## adsorbed hydrogen atom on a molybdenum (110) surface already carrying 1.7 cyclopentadienyl ligands per square nanometer, in-plane cell area 1.75 nm²
r2SCAN+rVV10//rev-vdW-DF2 results
remark: the same calculation in rev-vdW-DF2 missed its lab check on clean surfaces; the clean surface's cell may differ in width
adsorption energy difference from the bare surface (positive if weaker): 0.02 eV